Computed values

Er3Ru2Ge3 (space group Cmcm, #63); DFT-r2SCAN; V/N 19.5 Å³/atom
LuPuO4 (space group C2/m, #12); DFT-r2SCAN; V/N 12.2 Å³/atom
Zr4N3 (space group C2/m, #12); DFT-r2SCAN; V/N 13.9 Å³/atom
Y7Cu16ZnO32 (space group P1, #1); DFT-HSE06; V/N 10.7 Å³/atom
Ta3W2AuSb (space group I4/mmm); DFT-r2SCAN; V/N 19.1 Å³/atom
Pt35SnS36 (space group Pmmm, #47); r²SCANh; V/N 18.7 Å³/atom
Na2Pd2In (space group P-3m1, #164); r²SCAN+rVV10; V/N 21.5 Å³/atom
RhZnAl2 (space group P6_3mc, #186); DFT-r2SCAN; V/N 15.0 Å³/atom